{"formula": "2H-AlN", "case": "complex formed by a Ca atom occupying an Al lattice site and a N-site vacancy, total magnetic moment 1 μB for q = +1 and 0 μB for q = 0", "xc": "HSE06", "remark": "such values missed their lab check", "E_rel (q = +1, from the q = 0 geometry) [eV]": 1.16, "Huang–Rhys S of the final charge state +1 after a vertical transition at the geometry of charge state 0": 38, "ħΩ (charge +1, +1/0 configuration coordinate) [meV]": 26, "E_rel (q = 0, from the q = +1 geometry) [eV]": 1.33, "Huang–Rhys S of the final charge state 0 after a vertical transition at the geometry of charge state +1": 34, "ħΩ (charge 0, +1/0 configuration coordinate) [meV]": 35}
{"formula": "rutile SnO2", "sg": "P4_2/mnm", "case": "C atom occupying an O lattice site, total magnetic moment 0 μB for q = +6 and 1 μB for q = +5", "xc": "DD-r2SCAN", "remark": "it has rearranged away from the named sites; the same atoms are lower as another defect; one charge is never the lowest (negative U); an unsure charge correction; from an extrapolated curve; such values missed their lab check", "E_rel (q = +5, from the q = +6 geometry) [eV]": 0.82, "Huang–Rhys S of the final charge state +5 after a vertical transition at the geometry of charge state +6": 29}
{"formula": "rutile TiO2", "case": "Ti-site vacancy, total magnetic moment 2 μB for q = 0 and 1 μB for q = -1", "xc": "DD-r2SCAN", "remark": "one charge is never the lowest (negative U); depends on the cell's size; from an extrapolated curve; such values missed their lab check", "E_rel (q = 0, from the q = -1 geometry) [eV]": 1.54}
{"formula": "alpha-Al2O3", "case": "N atom occupying an O lattice site, total magnetic moment 1 μB for q = +2 and 0 μB for q = +1", "xc": "HISS", "remark": "the spin is unsure; such values missed their lab check", "E_rel (q = +2, from the q = +1 geometry) [eV]": 1.89, "Huang–Rhys S of the final charge state +2 after a vertical transition at the geometry of charge state +1": 26, "ħΩ (charge +2, +2/+1 configuration coordinate) [meV]": 66, "E_rel (q = +1, from the q = +2 geometry) [eV]": 1.95, "Huang–Rhys S of the final charge state +1 after a vertical transition at the geometry of charge state +2": 28, "ħΩ (charge +1, +2/+1 configuration coordinate) [meV]": 65}
{"formula": "β-Ga2O3", "sg": "C2/m", "case": "Ca on Ga's site next to a vacancy of O, on the O site with 3 Ga neighbours at a mean 1.91 Å and the Ga site with 6 O neighbours at a mean 2.00 Å, net spin 0 μB at charge +1 and 1 μB at charge 0", "xc": "HSE06", "remark": "one charge is never the lowest (negative U); such values missed their lab check", "E_rel (q = +1, from the q = 0 geometry) [eV]": 2.05}
{"formula": "monoclinic HfO2", "sg": "P21/c", "case": "Y on Hf's site next to interstitial H, net spin 1 μB at charge -1 and 0 μB at charge -2, in a metastable form at charge -1", "xc": "DD-r2SCAN", "remark": "one charge is never the lowest (negative U); the pair isn't bound at some charges; such values missed their lab check", "E_rel (q = -1, from the q = -2 geometry) [eV]": 1.77, "Huang–Rhys S of the final charge state -1 after a vertical transition at the geometry of charge state -2": 55, "ħΩ (charge -1, -1/-2 configuration coordinate) [meV]": 29, "E_rel (q = -2, from the q = -1 geometry) [eV]": 2.11, "Huang–Rhys S of the final charge state -2 after a vertical transition at the geometry of charge state -1": 54, "ħΩ (charge -2, -1/-2 configuration coordinate) [meV]": 36}
{"formula": "diamond (C)", "case": "substitutional Co atom, total magnetic moment 0 μB for q = +1 and 1 μB for q = 0", "xc": "HISS", "remark": "such values missed their lab check", "E_rel (q = +1, from the q = 0 geometry) [eV]": 0.28, "Huang–Rhys S of the final charge state +1 after a vertical transition at the geometry of charge state 0": 5.8, "ħΩ (charge +1, +1/0 configuration coordinate) [meV]": 49, "E_rel (q = 0, from the q = +1 geometry) [eV]": 0.27, "Huang–Rhys S of the final charge state 0 after a vertical transition at the geometry of charge state +1": 5.4, "ħΩ (charge 0, +1/0 configuration coordinate) [meV]": 50}
{"formula": "monoclinic ZrO2", "sg": "P21/c", "case": "vanadium (V, which isn't a vacancy) on Zr's site, net spin 1 μB at charge +2 and 0 μB at charge +1", "xc": "HISS", "remark": "the same atoms are lower as another defect; such values missed their lab check", "E_rel (q = +2, from the q = +1 geometry) [eV]": 1.30, "Huang–Rhys S of the final charge state +2 after a vertical transition at the geometry of charge state +1": 32, "ħΩ (charge +2, +2/+1 configuration coordinate) [meV]": 35, "E_rel (q = +1, from the q = +2 geometry) [eV]": 1.42, "Huang–Rhys S of the final charge state +1 after a vertical transition at the geometry of charge state +2": 33, "ħΩ (charge +1, +2/+1 configuration coordinate) [meV]": 39}
{"formula": "zinc-blende AlAs", "sg": "F-43m", "case": "vacancy of As, net spin 0 μB at charge +1 and 1 μB at charge 0", "xc": "r²SCAN", "remark": "one charge is never the lowest (negative U); such values missed their lab check", "E_rel (q = +1, from the q = 0 geometry) [eV]": 0.55, "Huang–Rhys S of the final charge state +1 after a vertical transition at the geometry of charge state 0": 37, "ħΩ (charge +1, +1/0 configuration coordinate) [meV]": 14, "E_rel (q = 0, from the q = +1 geometry) [eV]": 0.47, "Huang–Rhys S of the final charge state 0 after a vertical transition at the geometry of charge state +1": 32, "ħΩ (charge 0, +1/0 configuration coordinate) [meV]": 14}
{"formula": "Si2N2O", "sg": "Cmc2_1", "case": "vanadium atom occupying a Si lattice site, total magnetic moment 2 μB for q = -1 and 3 μB for q = -2", "xc": "HISS", "remark": "such values missed their lab check", "E_rel (q = -1, from the q = -2 geometry) [eV]": 1.22, "Huang–Rhys S of the final charge state -1 after a vertical transition at the geometry of charge state -2": 25, "ħΩ (charge -1, -1/-2 configuration coordinate) [meV]": 42, "E_rel (q = -2, from the q = -1 geometry) [eV]": 1.12, "Huang–Rhys S of the final charge state -2 after a vertical transition at the geometry of charge state -1": 24, "ħΩ (charge -2, -1/-2 configuration coordinate) [meV]": 40}
{"formula": "diamond cubic Si", "case": "complex formed by a substitutional N atom and a Ni interstitial defect, total magnetic moment 1 μB for q = 0 and 0 μB for q = -1", "xc": "DD-r2SCAN", "remark": "such values missed their lab check", "E_rel (q = 0, from the q = -1 geometry) [eV]": 0.12, "Huang–Rhys S of the final charge state 0 after a vertical transition at the geometry of charge state -1": 6.2, "ħΩ (charge 0, 0/-1 configuration coordinate) [meV]": 20, "E_rel (q = -1, from the q = 0 geometry) [eV]": 0.13, "Huang–Rhys S of the final charge state -1 after a vertical transition at the geometry of charge state 0": 6.6, "ħΩ (charge -1, 0/-1 configuration coordinate) [meV]": 20}
{"formula": "low quartz (SiO2)", "case": "complex formed by an Al atom occupying a Si lattice site and a Zr atom occupying a Si lattice site, net magnetization 2 μB (q = +1), 1 μB (q = 0), metastable geometry for q = 0", "xc": "r²SCAN", "remark": "it has rearranged away from the named sites; the same atoms are lower as another defect; one charge would lose its carrier to a band; from an extrapolated curve; such values missed their lab check", "E_rel (q = +1, from the q = 0 geometry) [eV]": 1.32}